DFT results

free-standing rock-salt (Fm-3m) MgO(110) slab with 10 cation layers, 2×2 supercell, 2 HCl adsorbed on each surface per 50 Å² cell / r2SCAN+rVV10 (remark: not checked against measurements) / average surface M–Cl_2c bond length: 2.40 angstrom / average Bader charge of 2-fold coordinated surface Cl: -0.82 e / average surface M–O_4c bond length: 1.95 angstrom / average Bader charge of 4-fold coordinated surface O: -1.62 e / average M–OH bond length for surface OH coordinated to 4 cations: 2.16 angstrom / average q_Bader of surface OH bound to 4 cations: -0.88 e
unsupported 6-cation-layer ZrO2 (100) slab cleaved from the antipolar Pbca phase, Miller indices refer to a 10.1 × 5.3 × 5.1 Å cell, 1 O per 27 Å² cell on each surface replaced by 2 Cl each / r2SCAN+rVV10 (remark: not checked against measurements) / average surface M–Cl_2c bond length: 2.62 angstrom / average Bader charge of 2-fold coordinated surface Cl: -0.64 e / average surface M–O_2c bond length: 1.91 angstrom / average Bader charge of 2-fold coordinated surface O: -1.14 e / average surface M–O_4c bond length: 2.19 angstrom / average Bader charge of 4-fold coordinated surface O: -1.36 e
t-HfO2 (001) slab in vacuum (P42/nmc, 6 cation layers), Miller indices referred to a 3.6 × 3.6 × 5.2 Å cell, 1 HCl adsorbed per 25 Å² surface cell on each side / r2SCAN+rVV10 (remark: not checked against measurements; the film left that phase as it relaxed, and what it became depends on the search; sensitive to the arrangement of H) / average bond length of 2-fold coordinated Cl at the surface with the higher vacuum level: 2.61 angstrom / mean net atomic charge from Bader analysis for chlorine bonded to 2 cations at the surface with the higher vacuum energy level: -0.65 e / average bond length of 2-fold coordinated O at the surface with the higher vacuum level: 1.98 angstrom / mean net atomic charge from Bader analysis for oxygen bonded to 2 cations at the surface with the higher vacuum energy level: -1.23 e / average bond length of 3-fold coordinated O at the surface with the higher vacuum level: 2.07 angstrom / mean net atomic charge from Bader analysis for oxygen bonded to 3 cations at the surface with the higher vacuum energy level: -1.29 e